First-principles data

Crystal & Symmetry & System & Theory & Shortest chlorine-molybdenum distance [Å] & Shortest chlorine-phosphorus distance [Å] & Cl offset from the closest perfect-lattice P position (a vacancy) [Å] \\
\hline
MoP & P-6m2 & Cl interstitial migration, kick-out of P by Cl, highest saddle for diffusion along [001], Cl coordinated by 4 Mo and 2 P, host P atoms displaced from their lattice sites & r²SCAN & 2.25 & 2.32 & 0.57 \\